Computed values

According to DD-PBE0 on HSE06 geometries, a Nb interstitial (Nb_i) in diamond cubic silicon (charge +1, spin 1, about C3v symmetry, nucleus: Nb with 10 Si at 2.44 to 2.81 Å, part of the defect and with the most spin) (remark: not checked against measurements; sensitive to the k-mesh) has a ⁹³Nb quadrupolar coupling constant (C_Q) of 21.4 MHz.